When As incorporated on the O sublattice in delafossite ScCuO2 (#166) (7.14% As doping) is calculated with GGA-PBEsol, the average distance from the dopant site to its nearest neighbor is 2.199 angstrom and the change in cell volume per atom is 2.175 %.
We ran GGA-PBEsol on O incorporated on the F sublattice in cesium hexafluoroiodate(V) (#148) (substitution level 1/18) and found that its average distance from the dopant site to its nearest neighbor is 1.784 angstrom and its change in cell volume per atom is -1.369 %.
When Se incorporated on the Cu sublattice in 3R β-CuCNS (substitution level 1/16) is calculated with r²SCAN, the average distance from the dopant site to its nearest neighbor is 1.754 angstrom and the change in cell volume per atom is 1.161 %.
We ran HSE on Br incorporated on the O sublattice (next to 1 Ge) in Bi2Ge3O9 (#176) (substitution level 1/18) and found that its average distance from the dopant site to its nearest neighbor is 2.812 angstrom and its change in cell volume per atom is 8.546 %.
We ran r²SCAN on Cl substituting for F in CaTiF6 (Fm-3m) (1 in 24) and found that its average distance from the dopant site to its nearest neighbor is 2.344 angstrom and its change in cell volume per atom is -6.457 %.
We ran HSE on P incorporated on the O sublattice in Cs4RhO4 (#12) (substitution level 1/16) and found that its average distance from the dopant site to its nearest neighbor is 1.584 angstrom and its change in cell volume per atom is 7.452 %.
When Se incorporated on the N sublattice in copper(I) tetracyanoborate (#215) (25% Se doping) is calculated with r²SCAN (remark: doubtful: the cells may differ in a second way, such as a distortion that only some of them made, so their differences needn't come from the stated change), the average distance from the dopant site to its nearest neighbor is 1.684 angstrom and the change in cell volume per atom is 20.48 %.
When Cl substituting for O in Cs3TeO3F3 (R3) (1 in 9) is calculated with HSE, the average distance from the dopant site to its nearest neighbor is 2.787 angstrom and the change in cell volume per atom is 6.868 %.
When Cl incorporated on the O sublattice in Ba2LaRhO6 (#225) (substitution level 1/18) is calculated with r²SCAN, the average distance from the dopant site to its nearest neighbor is 2.259 angstrom and the change in cell volume per atom is 4.327 %.
We ran r²SCAN on P incorporated on the O sublattice in Ba2SrSeO6 (#225) (substitution level 1/24) and found that its average distance from the dopant site to its nearest neighbor is 2.164 angstrom and its change in cell volume per atom is 4.525 %.
We ran HSE on Si incorporated on the O sublattice in delafossite YCuO2 (#166) (12.5% Si doping) and found that its average distance from the dopant site to its nearest neighbor is 2.190 angstrom and its change in cell volume per atom is -1.555 %.
We ran GGA-PBEsol on S substituting for F in cubic Rb2TiF6 (Fm-3m) (1 in 24) and found that its average distance from the dopant site to its nearest neighbor is 2.417 angstrom and its change in cell volume per atom is 6.980 %.
When S incorporated on the F sublattice in LaCrF6 (#225) (substitution level 1/24) is calculated with GGA-PBEsol, the average distance from the dopant site to its nearest neighbor is 2.131 angstrom and the change in cell volume per atom is -11.03 %.
We ran r2SCAN+D3(BJ) on Rh incorporated on the Te sublattice in InSiTe3 (#162) (5.56% Rh doping) and found that its average distance from the dopant site to its nearest neighbor is 2.273 angstrom and its change in cell volume per atom is -4.025 %.